| formula | symmetry | case | functional | remark | result |
|---|---|---|---|---|---|
| Rb2AuCuO2 | C2/m | - | DFT (PBEsol) | - | lowest zone-centre optic mode frequency (negative when imaginary) 36.00 cm-1 |
| MoPb$_{2}$ | P6$_{2}$22 | - | PET-OMAD-S (machine-learned potential) | - | lowest zone-centre optic mode frequency (negative when imaginary) 40.02 cm-1 |
| tetragonal strontium magnesium tungstate | - | +1% biaxial strain in the (001) plane | DFT (PBE) | - | lowest zone-centre optic mode frequency (negative when imaginary) -53.29 cm-1 |
| Zn$_{2}$SSe | R3m | - | DFT (PBEsol) | - | lowest zone-centre optic mode frequency (negative when imaginary) 60.86 cm-1 |
| Ta$_{3}$MoVC$_{5}$ | R3m | - | PET-OMAD-S (machine-learned potential) | - | lowest zone-centre optic mode frequency (negative when imaginary) 78.70 cm-1 |
| Ga$_{5}$N$_{4}$As | I$\bar{4}$m2 | - | GFN1-xTB (tight binding) | - | lowest zone-centre optic mode frequency (negative when imaginary) 48.95 cm-1 |
| lanthanum mononitride | P6$_{3}$mc | on the lattice of AcN | MACE-MPA-0 (machine-learned potential) | - | lowest zone-centre optic mode frequency (negative when imaginary) 81.11 cm-1 |
| KScPBr | R3m | - | DFT (PBE) | - | lowest zone-centre optic mode frequency (negative when imaginary) 69.55 cm-1; ε$_{∞}$ (isotropic average) 5.972; orientationally averaged refractive index in the long-wavelength limit 2.444; optical birefringence (extraordinary minus ordinary) -0.578 |
| Pb$_{3}$ZrTi$_{2}$O$_{9}$ | Cm | - | DFT (PBEsol) | - | lowest zone-centre optic mode frequency (negative when imaginary) 29.39 cm-1 |
| In$_{5}$Al$_{2}$Sb$_{7}$ | R3m | - | MACE-MPA-0 (machine-learned potential) | - | lowest zone-centre optic mode frequency (negative when imaginary) 20.06 cm-1 |
| RbZr$_{2}$PCl$_{6}$ | P4/mmm | - | PET-OMat-S (machine-learned potential) | - | lowest zone-centre optic mode frequency (negative when imaginary) -57.55 cm-1 |
| Li$_{2}$PbSn | P4/mmm | - | DFT (PBE) | - | lowest zone-centre optic mode frequency (negative when imaginary) 19.20 cm-1 |
| B$_{2}$NSb | P$\bar{6}$m2 | - | rev-vdW-DF2 | doubtful | lowest zone-centre optic mode frequency (negative when imaginary) -327.0 cm-1 |
| HfZrGeO6 | P3m1 | - | SevenNet-0 (machine-learned potential) | - | lowest zone-centre optic mode frequency (negative when imaginary) -153.8 cm-1 |
| FePd$_{3}$Cu$_{3}$Al | P$\bar{4}$m2 | - | PET-OMat-S (machine-learned potential) | - | lowest zone-centre optic mode frequency (negative when imaginary) 91.91 cm-1 |
| hcp metallic silver | - | - | GFN1-xTB (tight binding) | - | lowest zone-centre optic mode frequency (negative when imaginary) 65.92 cm-1 |
| CaF2 | Fm-3m | +1.5% uniaxial strain along [110], other dimensions held | DFT (r2SCAN) | - | lowest zone-centre optic mode frequency (negative when imaginary) 254.0 cm-1 |
| BiVO4 | Cmmm | - | DFT (PBE) | - | lowest zone-centre optic mode frequency (negative when imaginary) -423.7 cm-1 |
| RuPdSi$_{4}$ | P4/mmm | - | PET-OMat-S (machine-learned potential) | - | lowest zone-centre optic mode frequency (negative when imaginary) 102.7 cm-1 |
| Sc$_{4}$HgPb | P$\bar{6}$m2 | - | SevenNet-0 (machine-learned potential) | - | lowest zone-centre optic mode frequency (negative when imaginary) 33.98 cm-1 |
| CdSiNSb | P3m1 | - | DFT (PBE) | - | lowest zone-centre optic mode frequency (negative when imaginary) 66.53 cm-1 |
| GeTiO4 | Cmmm | on the lattice of GeSiO4 | DFT (PBE) | - | lowest zone-centre optic mode frequency (negative when imaginary) -102.6 cm-1; ε$_{∞}$ (isotropic average) 5.578; orientationally averaged refractive index in the long-wavelength limit 2.362 |
| L10 TiGa | P4/mmm | +2.4% uniaxial strain along [001], other dimensions held | DFT (PBEsol) | - | lowest zone-centre optic mode frequency (negative when imaginary) 186.8 cm-1 |
| CaF2-type nickel disilicide | - | -2.4% uniaxial strain along [001] | PET-OMAD-S (machine-learned potential) | - | lowest zone-centre optic mode frequency (negative when imaginary) 307.0 cm-1 |
| HfTaSi$_{4}$ | Amm2 | - | PET-OMAD-S (machine-learned potential) | - | lowest zone-centre optic mode frequency (negative when imaginary) 97.87 cm-1 |
| In2GaN3 | P-3m1 | +2.25% biaxial strain in the (10-10) plane, other dimensions held | GFN1-xTB (tight binding) | - | lowest zone-centre optic mode frequency (negative when imaginary) 46.85 cm-1 |
| Rb$_{2}$MoCl$_{6}$ | Fm$\bar{3}$m | - | DFT (PBEsol) | - | lowest zone-centre optic mode frequency (negative when imaginary) 51.43 cm-1 |
| MoNb | P4/mmm | on the lattice of MoNi | PET-OMat-S (machine-learned potential) | - | lowest zone-centre optic mode frequency (negative when imaginary) 234.3 cm-1 |
| HgBa$_{2}$CdO$_{4}$ | P4/mmm | - | SevenNet-l3i5 (machine-learned potential) | - | lowest zone-centre optic mode frequency (negative when imaginary) 21.14 cm-1 |
| Cu$_{2}$GePSb | P4mm | - | PET-MAD-S 1.6 (machine-learned potential) | - | lowest zone-centre optic mode frequency (negative when imaginary) 33.63 cm-1 |
| indium monobromide | Cmcm | +1% uniaxial strain along [100] | rev-vdW-DF2 | - | lowest zone-centre optic mode frequency (negative when imaginary) 23.02 cm-1 |
| HfNbZr$_{2}$S$_{8}$ | C222 | - | PET-MAD-S 1.6 (machine-learned potential) | - | lowest zone-centre optic mode frequency (negative when imaginary) -27.86 cm-1 |